Simulation summary

formula & system & theory & remark & nuclear quadrupole coupling constant C_Q of ¹⁷O [MHz] \\
\hline
am-InGaZnO4 & O atom (bonded to 1 In and 2 Ga; 3.09 Å from the defect) at interstitial H (charge -1; as H on metal; nearest metals Ga at 1.8 Å, In at 2.0 Å, Zn at 2.3 Å, Ga at 2.9 Å and In at 3.2 Å) & HSE06 on r2SCAN geometries & such values missed their lab check; a learned potential made the glass; usually not the lowest form at this charge; includes a lasting rearrangement of the glass & 4.00 \\